| crystal | space group | method | density of states N(E) averaged over approximately E_F ± 0.4 eV [states/eV per atom] |
|---|---|---|---|
| Y₃AlC₃ | Pmma, No. 51 | DFT-PBEsol | 0.313 |